DFT-PBEsol predicts that the (111) facet of antifluorite Li2Se (10.3 Å thick) has a nearest-neighbor distance averaged over all atoms of 2.557 Å, an extent of the slab's atomic coordinates along the surface normal of 8.300 Å and a shortest interatomic distance of 2.529 Å. r²SCAN+D3(BJ) gives a 2D sheet of SnGeS2Se2 in C2/m (1-layer slab) a nearest-neighbor distance averaged over all atoms of 2.513 Å, a thickness between the outermost atoms of 3.172 Å, an a-axis length of 3.619 Å and a cell length b of 6.275 Å. DFT-PBEsol predicts that the (010) facet of MoWSi4 in Cmmm (7.8 Å thick) has a nearest-neighbor distance averaged over all atoms of 2.533 Å, an extent of the slab's atomic coordinates along the surface normal of 6.319 Å and a shortest interatomic distance of 2.521 Å. DFT-PBE gives the (0001) facet of β-Sn3N4 (6.9 Å thick) a nearest-neighbor distance averaged over all atoms of 2.016 Å, an extent of the slab's atomic coordinates along the surface normal of 5.975 Å and a shortest interatomic distance of 1.979 Å.